Ra₂SiO₄ (P2₁3, #198) by r²SCAN (remark: the crystal is unstable) → energy given off in reacting with ice 0.25 eV per molecule
scheelite-type VLuO₄ (I4₁/a, #88) by r²SCAN → calculated band gap 2.9 eV [expt.: VLuO4 (I41/amd): band gap 3.8 eV (single crystal)]
TiPtF₇ (P1̄, #2) by r²SCAN+rVV10 → density 5.30 g/cm³, energy above competing phases 62 meV/atom, cohesive energy 4.49 eV/atom
Ru₂HfSe₆ (P3m1, #156) by r²SCAN+rVV10 → volume 22 Å³ per atom
AuPd₂Fe (P4/mmm, #123) by r²SCAN → net magnetic moment 0.0 μB per atom
CoPt2 (I41/amd) by r²SCAN → density 17.53 g/cm³, energy above competing phases 26 meV/atom, cohesive energy 5.49 eV/atom, states at Fermi level 0.80 per eV per atom
ScCsFr₂F₆ (Fm3̄m, #225), (110) slab by r²SCAN → surface energy 0.3 J/m²
Cu₂PtCo₂ (Cmmm, #65) by r²SCAN → volume 12 Å³ per atom
filled skutterudite Fe₄SrSb₁₂ by r²SCAN → volume 23 Å³ per atom
zinc-blende MgTe by r²SCAN+rVV10 → density 3.78 g/cm³, energy above competing phases -492 meV/atom, cohesive energy 3.19 eV/atom [expt.: MgTe (phase not stated): cohesive energy 2.86 eV per atom (heats of formation); MgTe (wurtzite, P63mc): density 3.85 g/cm³]
CrAlCoBSe₆ (P1̄, #2) by r²SCAN+rVV10 → volume 20 Å³ per atom
CrIn₂Te₆ (P1, #1) by r²SCAN+rVV10 → calculated band gap 0.5 eV
Ir₅Mo₄Ge (P2₁/c, #14) by r²SCAN → net magnetic moment 0.0 μB per atom
NbCo₂Te₆ (P6₃/mcm, #193) by r²SCAN+rVV10 → formation energy -0.1 eV per atom
NbFeCaSrO₆ (Cc, #9) by HSE06 → mean altermagnetic splitting in HSE06 0.087 eV
VRhGa2 (P4/mmm) by r²SCAN → largest atomic moment 1.16 μB, magnetisation 0.00 T, size of the spin polarisation at Fermi level 0.00 %, lead of parallel spins over the best other order -10 meV per magnetic atom